HSE06 hybrid DFT predicts that a vacant silicon site paired with an oxygen interstitial in 4H-carborundum (4H polytype, charge +1, spin 1/2, on the hexagonal site of Si, about Cs symmetry, nucleus: Si with 4 C at 1.87 to 1.98 Å, 3.15 Å from the atom with the most spin) (remark: a lower, rearranged state exists; the isotropic part lacks core polarization) has a smallest-magnitude principal value of the ²⁹Si hyperfine tensor of 1.74 MHz, a median-magnitude eigenvalue of A(²⁹Si) of 3.04 MHz and a largest-magnitude principal component of A(²⁹Si) of 3.11 MHz.